crystal & symmetry & theory & result & experimental value \\
\hline
TiCrC2 & P6_3/mmc & r2SCAN & largest spin moment within a sphere 0.62 μB & - \\
YBiFe6(BO3)8 & P2 & r2SCAN+U & log moment slope with log volume 0.04; hydrostatic bulk modulus 171 GPa & - \\
Ta2MoIr & P4/mmm & r2SCAN & mean Bader basin volume (Ta) 13.7 Å³; mean Bader basin volume (Mo) 16.7 Å³; mean Bader basin volume (Ir) 21.1 Å³ & - \\
Mg4Pt5Ga & P4/mmm & r2SCAN & formation energy -0.85 eV per atom & - \\
ScPd5Ge & P4/mmm & r2SCAN & reflectance (450 nm) 60 %; reflectance (550 nm) 61 %; reflectance (633 nm) 58 %; reflectance (650 nm) 58 % & - \\
La4BiSb2 & I-42d & r2SCAN+rVV10 & states at the Fermi level 1.09 per eV per atom & - \\
CaTiWO6 & P-31c & r2SCAN & shear modulus 54.3 GPa; Young's modulus 141 GPa; Poisson ratio 0.30; density 5.38 g/cm³; hydrostatic bulk modulus 103 GPa; universal anisotropy index 1.2 & - \\
YScBrCl2 & C2/m & r2SCAN+rVV10 & mean Bader charge (Y) 1.62 e; mean Bader charge (Sc) 0.69 e; mean Bader charge (Br) -0.75 e; mean Bader charge (Cl) -0.78 e & - \\
AgCuInF6 & C2/c & r2SCAN & elastic constant (C11) 82.7 GPa; elastic constant (C12) 52.9 GPa; elastic constant (C13) 30.8 GPa; elastic constant (C22) 99.1 GPa; elastic constant (C23) 35.7 GPa; elastic constant (C33) 36.7 GPa & - \\
Ca4PdAu2 & R-3m & r2SCAN & reflectance (450 nm) 48 %; reflectance (550 nm) 57 %; reflectance (633 nm) 56 %; reflectance (650 nm) 59 % & - \\
InIrSe3 & R-3 & r2SCAN+rVV10 & mean Bader basin volume (In) 18.0 Å³; mean Bader basin volume (Ir) 17.8 Å³; mean Bader basin volume (Se) 28.4 Å³ & - \\
VO2(M1) & P21/c & HSE06 & calculated band gap 1.93 eV & band gap 0.7 eV (300 K) \\